| Crystal | Space group | Method | N(E) within ~0.4 eV of EF [states/eV per atom] | Spin polarisation of the electronic states near the Fermi level [%] | Maximum spin magnetic moment on a single atom [Bohr magnetons] |
|---|---|---|---|---|---|
| Cu4MnNiGe2S8 | Amm2 | TM | 0.357 | 1.02 | 4.076 |